DFT results

At the r2SCAN level, SrCa2LaIr in P4/mmm shows a theoretical density of 4.25 g/cm^3, a decomposition energy ΔEd (compound minus competing phases) of 21 meV atom⁻¹, a cohesive energy per atom of 3.73 eV/atom and a total density of states (TDOS) at EF of 0.54 per eV per atom.
At the r2SCAN level, a (213)-oriented surface of CaAg2Si2 in I4/mmm shows a surface energy of 1.05 J/m^2.
According to r²SCAN+rVV10, the (210) surface of Mg3PbO in Pm-3m has a surface energy of 0.85 J/m^2.
According to HSE06, Ca3N2 in Pbca (temperature: 300) has a lattice thermal conductivity along the c axis at room temperature (BTE, HSE06) of 4.20 W/m·K.